We ran GGA-PBE on a (10-10)-oriented NiAs-type RhBi surface (3.6 Å thick film) and found that its density of states within about 0.2 eV of the Fermi level is 1.500 states/eV per atom. When the (001) surface of AuCuSn2 (Pnnm) (4.3 Å film) is calculated with LDA, the density of states within about 0.2 eV of the Fermi level is 0.561 states/eV per atom. We ran GGA-PBEsol on a (10-10)-oriented trigonal YSc2N3 surface (No. 164) (8.5 Å thick film) and found that its density of states within about 0.2 eV of the Fermi level is 0.359 states/eV per atom. When a (100)-oriented orthorhombic W2MoSi6 surface (No. 69) (9.1 Å thick film) is calculated with WC, the density of states within about 0.2 eV of the Fermi level is 0.479 states/eV per atom. We ran GGA-PBE on a (100)-oriented orthorhombic La3Pb7 surface (No. 65) (4.8 Å thick film) (remark: doubtful) and found that its density of states within about 0.2 eV of the Fermi level is 0.923 states/eV per atom. We ran r²SCAN on rhombohedral LaCuO3 and found that its density of states within about 0.2 eV of the Fermi level is 0.252 states/eV per atom. We ran PBE+D3(BJ) on HfSnS4 (C2/m) (remark: doubtful) and found that its density of states within about 0.2 eV of the Fermi level is 0.070 states/eV per atom. When the (0001) surface of hcp Pb (P63/mmc) (8.7 Å film) is calculated with PW91, the density of states within about 0.2 eV of the Fermi level is 0.858 states/eV per atom. When CuPt-type GaAs0.5Sb0.5 is calculated with PBE+D3(BJ) (remark: doubtful), the density of states within about 0.2 eV of the Fermi level is 0.029 states/eV per atom. We ran PBE+D3(BJ) on monoclinic ZrTiAs2Br2 (No. 10) and found that its density of states within about 0.2 eV of the Fermi level is 0.414 states/eV per atom. We ran GGA-PBEsol on rhombohedral NiSe (No. 160) and found that its density of states within about 0.2 eV of the Fermi level is 0.519 states/eV per atom. When a thin film exposing the (001) face of MgCuAl2 (~7 Å thick) is calculated with GGA-PBE, the density of states within about 0.2 eV of the Fermi level is 0.474 states/eV per atom. We ran LDA on monoclinic TiSnS2Se2 (No. 10) and found that its density of states within about 0.2 eV of the Fermi level is 0.267 states/eV per atom. We ran GGA-PBEsol on the (001) surface of Mg2ZnSi2 (P2/c) (6.7 Å film) (remark: doubtful) and found that its density of states within about 0.2 eV of the Fermi level is 0.253 states/eV per atom. When a nanosheet of monoclinic PdTaNbS6 (No. 8) (1L) is calculated with rev-vdW-DF2, the density of states within about 0.2 eV of the Fermi level is 0.162 states/eV per atom. We ran GGA-PBE on a (11-20)-oriented rhombohedral Ta2BP surface (No. 166) (5.0 Å thick film) and found that its density of states within about 0.2 eV of the Fermi level is 0.586 states/eV per atom. We ran GGA-PBEsol on the (11-20) surface of VReB4 (P-6m2) (8.6 Å film) and found that its density of states within about 0.2 eV of the Fermi level is 0.445 states/eV per atom. When orthorhombic CoNiB2 (No. 38) is calculated with GGA-PBE, the density of states within about 0.2 eV of the Fermi level is 0.518 states/eV per atom and the mean Fermi velocity is 3.336 10⁵ m/s. We ran GGA-PBE on a (11-20)-oriented rhombohedral NiRu surface (No. 166) (3.9 Å thick film) and found that its density of states within about 0.2 eV of the Fermi level is 2.110 states/eV per atom. We ran GGA-PBE on a (11-20)-oriented rhombohedral TiCrC2 surface (No. 166) (4.4 Å thick film) (remark: doubtful) and found that its density of states within about 0.2 eV of the Fermi level is 0.575 states/eV per atom. We ran GGA-PBEsol on a (010)-oriented orthorhombic ordered WGe0.5Si1.5 surface (No. 38) (9.2 Å thick film) and found that its density of states within about 0.2 eV of the Fermi level is 0.554 states/eV per atom. When the (001) surface of Pt3Pd2 (C2/m) (13.1 Å film) is calculated with GGA-PBEsol (remark: doubtful), the density of states within about 0.2 eV of the Fermi level is 1.735 states/eV per atom. We ran AM05 on h-TiAl2 and found that its density of states within about 0.2 eV of the Fermi level is 0.430 states/eV per atom. We ran PBE+D3(BJ) on rhombohedral Ga2NP (No. 160) and found that its density of states within about 0.2 eV of the Fermi level is 0.074 states/eV per atom.